Computed values

formula	space group	theory	computed smallest direct band-gap energy Eg,dir [eV]
CdCs2GeI6	Fm-3m	HSE06 hybrid DFT	2.08